Computed values

orthorhombic zirconium nickel silicide ZrNiSi₂ [Pmn2₁] by DFT (PBE) -> volume 14.5 Å³/atom
tetragonal ordered Si₀.₅Ge₀.₅ [I-4m2], arsenic atom occupying a germanium lattice site (As_{Ge}) (next to 2 Ge and 2 Si), 6.67% As doping by DFT (r2SCAN) -> lattice constant a 3.921 Å, lattice constant c 16.66 Å, mean distance from the doped site to its 4 nearest neighbours 2.460 Å, change in volume per atom -0.082 %
tetragonal CuCa₂O₂Cl₂(100) surface [I4/mmm], thickness t = 7.7 Å by DFT (PBE) (remark: doubtful: it includes the strain energy of another functional's geometry) -> surface energy 0.70 J/m2
α-Ge(111) surface, 6.7 Å thick hydrogen-passivated film by DFT (PBE) -> surface energy relative to the bulk and H2 molecules 0.266 J/m²